Computed values

Y4GeSnSe2 (I-4m2), neutral Ge vacancy, 32-atom cell by PBEsol → density of states N(E) averaged over approximately E_F ± 0.4 eV 0.325 states/eV per atom
HfZr₄TiN₆ (P4mm, no. 99) by HSE12s → density of states N(E) averaged over approximately E_F ± 0.4 eV 0.304 states/eV per atom
HfNiAl₅ (P4/mmm, no. 123), neutral Ni-site vacancy, cell size N_atoms = 28 by HSE06 → density of states N(E) averaged over approximately E_F ± 0.4 eV 0.298 states/eV per atom
L10 NiFe, Fe-site Mn, 1 in every 16 substituted by r2SCAN → density of states N(E) averaged over approximately E_F ± 0.4 eV 0.619 states/eV per atom, spin polarisation in the vicinity of the Fermi level -57.48 %, cell spin magnetic moment 57.52 μ_B, maximum local spin moment 3.491 μ_B
W₅Mo₇ (P2/m, no. 10) by LDA → density of states N(E) averaged over approximately E_F ± 0.4 eV 0.596 states/eV per atom
Hf₂MoGa₅ (I4/mmm, no. 139), neutral Ga-on-Mo antisite, cell size N_atoms = 32 by r2SCAN → density of states N(E) averaged over approximately E_F ± 0.4 eV 0.381 states/eV per atom
TiCoGe (P31m, no. 157) by AM05 → density of states N(E) averaged over approximately E_F ± 0.4 eV 0.801 states/eV per atom, maximum local spin moment 0.002 μ_B
NiAu₅In₄ (P1̄, no. 2), In-site Ag (next to 4 Au and 2 Ni), 1 in every 12 substituted by SOGGA → density of states N(E) averaged over approximately E_F ± 0.4 eV 0.396 states/eV per atom
Ta14MoW (Cmmm) by r2SCAN → density of states N(E) averaged over approximately E_F ± 0.4 eV 1.160 states/eV per atom, mixing enthalpy with respect to Cmmm Ta₇Mo and Cmmm Ta₇W 0.182 meV atom⁻¹
Fe₂Pt₃Al (Cmmm, no. 65), neutral Al-on-Fe antisite (site 1 of 3), cell size N_atoms = 36 by mBEEF → density of states N(E) averaged over approximately E_F ± 0.4 eV 0.450 states/eV per atom, spin polarisation in the vicinity of the Fermi level -44.76 %, cell spin magnetic moment 37.59 μ_B, maximum local spin moment 3.220 μ_B
PbSnRu₂O₆ (R3, no. 146), Ru-site vanadium (site 1 of 2), 1 in every 6 substituted by r2SCAN+rVV10 → density of states N(E) averaged over approximately E_F ± 0.4 eV 0.376 states/eV per atom, spin polarisation in the vicinity of the Fermi level -72.91 %, cell spin magnetic moment 4.994 μ_B, maximum local spin moment 0.853 μ_B
Zr₃Pd₂Zn (P4mm, no. 99) by r2SCAN → density of states N(E) averaged over approximately E_F ± 0.4 eV 0.761 states/eV per atom
Ni₁₂P₅ (P1̄, no. 2), neutral Ni-on-P antisite (10-fold site), cell size N_atoms = 34 by PBEsol → density of states N(E) averaged over approximately E_F ± 0.4 eV 0.663 states/eV per atom
Mg₄Ag₃Ga (P4/mmm, no. 123) by MS1 → density of states N(E) averaged over approximately E_F ± 0.4 eV 0.294 states/eV per atom
Au₁₄CuGe (Amm2, no. 38), neutral Ge-on-Au antisite (site 4 of 7), cell size N_atoms = 32 by r2SCAN → density of states N(E) averaged over approximately E_F ± 0.4 eV 0.309 states/eV per atom
Ir₂Ni₄GaSi (P4̄m2, no. 115) by PBEsol → density of states N(E) averaged over approximately E_F ± 0.4 eV 1.022 states/eV per atom, spin polarisation in the vicinity of the Fermi level -19.93 %, maximum local spin moment 0.477 μ_B